1. 3C-SiC (space group F-43m), substitutional W impurity at the Si site, neutral charge state, spin magnetic moment 2 μB: HSE06 (remark: from a small supercell, whose images affect the defect strongly) distance from W to C (the 4 nearest C) 2.02 Å, stretching force constant between W and C (the 4 nearest C) 13.6 eV/Å²